Calculated properties

| Compound | Case | Theory | Largest C-W-P angle [degrees] |
|---|---|---|---|
| gaseous W(CO)3(PH3) | name: tricarbonyl(phosphine)tungsten | ωB97X-D3(BJ) | 177 |
| gaseous W(CO)4(PF3)⁺ | doublet, cation of: tetracarbonyl(trifluorophosphine)tungsten | ωB97X-D3(BJ) | 179 |